Simulation summary

formula & case & method & remark & initial-state zinc 1s core-electron binding energy minus its mean value in the film without defects [eV] & ΔE$_B$(Zn 1s, initial state) with respect to the same site in the defect-free cell [eV] \\
\hline
InGaZnO$_4$ in a low-density amorphous state at 4.75 g/cm³ & Zn atom (bonded to 4 O; 2.88 Å from the defect) at interstitial H (charge -1; as H on metal; nearest metals Zn at 1.7 Å, In at 2.1 Å, Zn at 2.9 Å, In at 2.9 Å and Ga at 3.3 Å) & r²SCAN & not checked against measurements; a learned potential made the glass; usually not the lowest form at this charge; without the cell's charged background, about 0.2 eV higher per unit of positive charge; with the core hole its sign may differ & -0.12 & -0.20 \\
amorphous In-Zn oxide (In:Zn = 1:2) & Zn atom (bonded to 4 O; 3.77 Å from the defect) at an O vacancy holding one H (charge -1; as H on metal; the missing O was bonded to 1 In and 2 Zn; nearest metals Zn at 1.8 Å, Zn at 2.0 Å, In at 2.2 Å, In at 3.2 Å and Zn at 3.3 Å) & r²SCAN & not checked against measurements; a learned potential made the glass; it may ionize in a larger cell; metals trap two of the electrons, and in HSE06 such forms are almost never as stable as charge +1; without the cell's charged background, about 0.2 eV higher per unit of positive charge; with the core hole its sign may differ & -0.03 & -0.24 \\
amorphous In-Zn-O with In:Zn = 1:3 & Zn atom (bonded to 4 O; 2.92 Å from the defect) at an O vacancy (charge +2; the missing O was bonded to 2 In and 1 Zn; nearest metals In at 2.3 Å, Zn at 2.3 Å, In at 2.7 Å, Zn at 2.8 Å and Zn at 2.9 Å) & r²SCAN & not checked against measurements; a learned potential made the glass; without the cell's charged background, about 0.2 eV higher per unit of positive charge; with the core hole its sign may differ & 0.17 & 0.10 \\
amorphous In-Zn-O with In:Zn = 1:5 & Zn atom (bonded to 4 O; 3.19 Å from the defect) at an O vacancy (charge 0; the missing O was bonded to 3 In; nearest metals In at 1.8 Å, In at 1.9 Å, In at 2.3 Å, Zn at 3.1 Å and Zn at 3.2 Å) & r²SCAN & not checked against measurements; a learned potential made the glass; with the core hole its sign may differ & 0.20 & -0.01 \\
amorphous indium gallium zinc oxide with an atomic ratio of In:Ga:Zn = 1:3:2 & Zn atom (bonded to 4 O; 3.43 Å from the defect) at an O vacancy holding two H (charge +2; as one H on metal and a hydroxyl; the missing O was bonded to 2 In, 1 Ga and 1 Zn; nearest metals Ga at 1.7 Å, In at 2.2 Å, Zn at 2.6 Å, In at 2.7 Å and Ga at 3.7 Å) & r²SCAN & not checked against measurements; a learned potential made the glass; without the cell's charged background, about 0.2 eV higher per unit of positive charge; with the core hole its sign may differ & 0.18 & 0.15 \\
amorphous In-Ga-Zn oxide (In:Ga:Zn = 2:2:1) & Zn atom (bonded to 4 O and 1 H; to 4 O without the defect; 1.81 Å from the defect) at interstitial H (charge -1; as H on metal; nearest metals Ga at 1.7 Å, Zn at 1.8 Å, Zn at 2.7 Å, Ga at 3.0 Å and Ga at 3.1 Å) & r²SCAN & not checked against measurements; a learned potential made the glass; usually not the lowest form at this charge; without the cell's charged background, about 0.2 eV higher per unit of positive charge; with the core hole its sign may differ & -0.15 & 0.10 \\
amorphous In-Ga-Zn oxide (In:Ga:Zn = 1:1:4) & Zn atom (bonded to 4 O; 3.66 Å from the defect) at an O vacancy (charge 0; the missing O was bonded to 1 Ga and 2 Zn; nearest metals Zn at 1.5 Å, Ga at 1.6 Å, Zn at 1.8 Å, Zn at 3.4 Å and In at 3.6 Å) & r²SCAN & not checked against measurements; a learned potential made the glass; with the core hole its sign may differ & -0.39 & 0.01 \\
amorphous indium gallium zinc oxide with an atomic ratio of In:Ga:Zn = 3:1:2 & Zn atom (neighbours O at 1.89, 1.97 and 2.07 Å; H at 1.62 Å; nearest metal Zn at 2.62 Å; 1.62 Å from the defect) at an O vacancy holding two H (charge 0; as two H on metals; the missing O was bonded to 2 In, 1 Ga and 1 Zn; nearest metals In at 2.1 Å, In at 2.1 Å, Ga at 2.3 Å, Zn at 2.8 Å and Ga at 3.3 Å) & r²SCAN & not checked against measurements; a learned potential made the glass; includes a lasting rearrangement of the glass; with the core hole its sign may differ & 0.07 & 0.56 \\
amorphous In-Zn-O with In:Zn = 1:1 & Zn atom (bonded to 4 O; 2.54 Å from the defect) at an O vacancy holding two H (charge +2; as one H on metal and a hydroxyl; the missing O was bonded to 3 In and 1 Zn; nearest metals Zn at 1.9 Å, In at 2.2 Å, In at 2.2 Å, In at 2.7 Å and Zn at 3.3 Å) & r²SCAN & not checked against measurements; a learned potential made the glass; the structure isn't a minimum in HSE06; without the cell's charged background, about 0.2 eV higher per unit of positive charge; with the core hole its sign may differ & -0.15 & 0.11 \\
amorphous indium gallium zinc oxide with an atomic ratio of In:Ga:Zn = 1:1:2 & Zn atom (bonded to 5 O; 3.52 Å from the defect) at interstitial H (charge -1; as H on metal; nearest metals Zn at 1.7 Å, In at 2.1 Å, Zn at 2.3 Å, Ga at 2.6 Å and In at 3.2 Å) & r²SCAN & not checked against measurements; a learned potential made the glass; usually not the lowest form at this charge; without the cell's charged background, about 0.2 eV higher per unit of positive charge; with the core hole its sign may differ & 0.00 & -0.09 \\
amorphous indium gallium zinc oxide with an atomic ratio of In:Ga:Zn = 5:1:6 & Zn atom (bonded to 4 O; 3.96 Å from the defect) at an O vacancy (charge 0; the missing O was bonded to 1 In, 1 Ga and 1 Zn; nearest metals Ga at 1.5 Å, Zn at 1.7 Å, In at 2.4 Å, Zn at 3.2 Å and In at 3.7 Å) & r²SCAN & not checked against measurements; a learned potential made the glass; with the core hole its sign may differ & -0.06 & -0.21 \\
amorphous indium gallium zinc oxide with an atomic ratio of In:Ga:Zn = 2:1:1 & Zn atom (bonded to 4 O; 3.57 Å from the defect) at an O vacancy holding one H (charge +1; as H on metal; the missing O was bonded to 1 In and 2 Ga; nearest metals In at 1.9 Å, Ga at 2.4 Å, Ga at 2.7 Å, Zn at 3.2 Å and Zn at 3.3 Å) & r²SCAN & not checked against measurements; a learned potential made the glass; without the cell's charged background, about 0.2 eV higher per unit of positive charge; with the core hole its sign may differ & 0.03 & 0.02 \\
amorphous In-Zn-O with In:Zn = 2:1 & Zn atom (bonded to 4 O; 1.99 Å from the defect) at an O vacancy (charge +2; the missing O was bonded to 1 In and 3 Zn; nearest metals Zn at 2.0 Å, Zn at 2.0 Å, Zn at 2.3 Å, In at 2.7 Å and In at 3.3 Å) & r²SCAN & not checked against measurements; a learned potential made the glass; without the cell's charged background, about 0.2 eV higher per unit of positive charge; with the core hole its sign may differ & 0.20 & 0.26 \\
amorphous In-Ga-Zn oxide (In:Ga:Zn = 3:1:1) & Zn atom (neighbours O at 1.91, 1.99 and 2.00 Å; H at 1.62 Å; nearest metal In at 3.01 Å; 1.62 Å from the defect) at an O vacancy holding one H (charge -1; as H on metal; the missing O was bonded to 2 In and 1 Zn; nearest metals Ga at 1.1 Å, Zn at 1.8 Å, Zn at 2.0 Å, In at 3.3 Å and Zn at 3.4 Å) & r²SCAN & not checked against measurements; a learned potential made the glass; it may ionize in a larger cell; metals trap two of the electrons, and in HSE06 such forms are almost never as stable as charge +1; without the cell's charged background, about 0.2 eV higher per unit of positive charge; with the core hole its sign may differ & 0.43 & 0.40 \\
amorphous Ga-Zn-O with Ga:Zn = 2:1 & Zn atom (bonded to 4 O; 3.81 Å from the defect) at an O vacancy holding two H (charge 0; as two H on metals; the missing O was bonded to 3 Ga; nearest metals Ga at 1.6 Å, Ga at 2.2 Å, Ga at 3.1 Å, Zn at 3.2 Å and Ga at 3.3 Å) & r²SCAN & not checked against measurements; a learned potential made the glass; with the core hole its sign may differ & -0.14 & -0.04 \\
amorphous indium gallium zinc oxide with an atomic ratio of In:Ga:Zn = 5:1:3 & Zn atom (neighbours O at 1.90, 1.93, 1.94 and 2.03 Å; nearest metal Zn at 2.90 Å; 2.32 Å from the defect) at interstitial H (charge +1; as a hydroxyl; nearest metals Zn at 2.3 Å, Zn at 2.6 Å, In at 2.6 Å, In at 2.6 Å and Ga at 2.8 Å) & r²SCAN & not checked against measurements; a learned potential made the glass; without the cell's charged background, about 0.2 eV higher per unit of positive charge; with the core hole its sign may differ & -0.16 & 0.17 \\